1. Ti2CrIr5 in Pbam: r²SCAN first-neighbor distance r(Cr–Ir) 2.64 Å, first-neighbor distance r(Ti–Ir) 2.66 Å
2. Mn₈N in I4/mmm: r²SCAN volume-normalised absorption cross-section of a small spherical particle in water over 400–700 nm 17 μm²/μm³, volume-normalised absorption cross-section of a small spherical particle in water over 700–1350 nm 8.6 μm²/μm³
3. Ta₃Ru in P4/mmm: r²SCAN interband imaginary permittivity ε″ at 3 eV 19, interband imaginary permittivity ε″ at 5 eV 14
4. C₁₆H₁₂ClNOS in P1̄: r2SCAN+rVV10 occupation n_2p per N atom 3.7, centre of gravity of the occupied N 2p states with respect to the top of the valence band -6.01 eV, occupation n_3p per S atom 3.9, centre of gravity of the occupied S 3p states with respect to the top of the valence band -2.94 eV, occupation n_3p per Cl atom 5.1, centre of gravity of the occupied Cl 3p states with respect to the top of the valence band -3.39 eV
5. La₃In₃AlGe₂ in P6̄2m: r²SCAN DOS at the Fermi level 0.38 per eV per atom
6. C₁₂H₁₈ClIrO in P1̄: r2SCAN+rVV10 mean atomic volume 9.4 Å^3/atom
7. NaTlI₂ in R3̄m: r2SCAN shifted to the HSE06 gap with spin–orbit coupling direct absorption onset at α = 1 μm⁻¹ 3.21 eV, computed onset energy in excess of the band gap Eg 0.23 eV, direct absorption onset at α = 10 μm⁻¹ 3.76 eV, direct absorption coefficient at 589 nm 0.00 per μm, ideal solar cell efficiency for a 0.5 μm thick absorber with direct absorption only 2.6 %
8. LiIn₃Cl₄ in Pmn2₁: r2SCAN+rVV10 energy above the convex hull 41 meV/atom, cohesive energy per atom 3.10 eV per atom, mass density 3.90 g/cm^3
9. C6H12O4·H2O in C2: r2SCAN with spin–orbit coupling r2SCAN-calculated gap including spin-orbit effects 6.29 eV
10. Sr₂Pd₆As in C2/m: r²SCAN color coordinate L* 75, CIE 1976 a* coordinate 3, b* coordinate in CIELAB colour space 3, C* 4
11. SrTi₄O₈ in P1̄: r2SCAN+U me* along b 0.95 m₀, electron effective mass at 19° from c* 7.4 m₀, electron effective mass at 21° from the normal to the bc plane 12 m₀
12. ScPd₆Si₄ in P6̄m2: r²SCAN (remark: metallic, and in good metals electrons carry most of the heat) bulk/shear modulus ratio 3.18, speed of longitudinal sound waves 5.58 km/s, transverse speed of sound 2.62 km/s, mean sound velocity vm 2.95 km/s, Debye characteristic temperature 357 K, κph,min 0.99 W/m·K
13. Cs₃Ag₂ZnF₉ in P4/mmm: r²SCAN color coordinate L* 29, CIE 1976 a* coordinate 37, b* coordinate in CIELAB colour space 39, C* 54
14. RbScVCl6 in P-31c: HSE computed minimum direct band gap 3.41 eV
15. BaAg₂SiTe₃S in Cm: r2SCAN+rVV10 splitting of the top two valence bands 1.09 eV
16. Pd₄Pt₄In in I4/mmm: r²SCAN Drude plasma energy ħΩ_p 5.51 eV, square root of the mean-square Fermi velocity 4.01 ×10⁵ m/s, resistivity–mean free path product (ρλ) 7.79 ×10⁻¹⁶ Ω m², plasma frequency along the direction where it is lowest 5.24 eV, Drude plasma energy (maximum over directions) 6.03 eV, product of resistivity and electron mean free path along the most favourable axis 6.69 ×10⁻¹⁶ Ω m²